Crystal & Case & Theory & Remark & Average length of the stretching bonds [angstrom] & Bond-projected interatomic force constant in Cartesian coordinates [eV/Å²] \\
\hline
low-cristobalite SiO2(101) (single-silanol coverage: 4.9 nm⁻²) & band of the Si-O stretch of OH bonded to Mg and Si (one mode per cell) at the reacting site after the step O-SiMe3* + MgCp2 → O-Mg(C5H5)* + Si(C5H5)Me3 (earlier: SiMe3(NMe2) binds at O-H and loses NMe2 as HNMe2), simulation cell of 1.6 nm² & r2SCAN+rVV10 & the product may have lower forms & 1.667 & 20.6 \\